When BeH2 [I-42d] is calculated with GW (G0W0 from PBE), the computed direct gap Eg,dir is 8.402 eV.